Task: estimate the r2SCAN result for the (11-20) surface of Ba12MgAu7 (R-3).
Answer: γ_surf 0.39 J m⁻²